{"formula": "Ru: the Ru(0001) surface with 1 O and 2 H added, structure f5efc7", "xc": "PBEsol", "total energy change from the initial state [eV]": -1.29}
{"formula": "As1 Cu3", "sg": "P63/mmc, #194", "xc": "DFT (r2SCAN)", "E_f [eV/atom]": 0.10, "experiment": "As1 Cu3 (phase not stated): formation enthalpy = -2.8 kcal/mol (298 K)"}